When ZrScY (P3m1) is calculated with SevenNet-l3i5 (machine-learned potential), the ΔH_f is 0.06 eV/atom.